Simulation summary

formula	symmetry	system	method	remark	result
a single Mo adatom on Mo(110) with In in a quarter of its top layer	-	-	transition-state theory on PBEsol with r2SCAN+rVV10's prefactor	not checked against measurements; the added element's arrangement is assumed	per-path rate constant for hopping in the lowest-barrier direction at 25 °C 1.3e-18 s⁻¹; per-path rate constant for hopping in the lowest-barrier direction at 100 °C 2.2e-12 s⁻¹; per-path rate constant for hopping in the lowest-barrier direction at 250 °C 2.9e-05 s⁻¹; per-path rate constant for hopping in the lowest-barrier direction at 400 °C 0.26 s⁻¹
CH₃C(N)CHO(ads) → CH₃C(N)CO(ads) + H(ads) on the Cu(111) surface	-	-	harmonic transition-state theory on rev-vdW-DF2	this method missed its lab check on barriers	log10 of the rate constant of the forward reaction in s⁻¹ at 200 °C 4.1; log10 of the rate constant of the forward reaction in s⁻¹ at 300 °C 5.7; log10 of the rate constant of the forward reaction in s⁻¹ at 400 °C 6.9; log₁₀(k_−1/s⁻¹), reverse step, per site with θ = 1 for each reacting adsorbate, T = 300 °C 9.9
CH₃CH₂CH₂CH₃/NbSi₂(101̄2) (Si-terminated)	-	-	detailed balance with unit sticking on r2SCAN+rVV10//rev-vdW-DF2	the same calculation in rev-vdW-DF2 missed its lab check on binding energies	log10 of the thermal desorption rate constant k_des in s⁻¹ at 200 °C 11.6; log10 of the thermal desorption rate constant k_des in s⁻¹ at 300 °C 12.1; log10 of the thermal desorption rate constant k_des in s⁻¹ at 400 °C 12.5
Mo₂C (dimolybdenum carbide)	Pbcn, No. 60	hydrogen interstitial migration, H surrounded by 4 Mo and 3 C at the rate-determining saddle point for three-dimensional diffusion	r2SCAN	-	shortest H-Mo interatomic distance 1.75 Å; shortest H-C interatomic distance 2.05 Å; shortest distance from H to any Mo site of the undistorted host lattice 1.71 Å; hydrogen hopping distance 2.67 Å